First-principles data

compound	system	method	remark	per-cell infrared absorption intensity for light polarized normal to the surface [km/mol]
SiO2(101) (α-cristobalite, 4.9 single silanols/nm²)	band of the Si-O stretch of OH bonded to Si (mixed with the motion of the slab's own bonds; the higher in wavenumber of 2 such; 2 modes per cell) at the reacting site after the step Ru(chd)(CO)3 → Ru(chd)(CO)2* + CO (chd = 1,3-cyclohexadiene), lateral cell size 1.6 nm²	rev-vdW-DF2	not checked against measurements; the product may have lower forms	52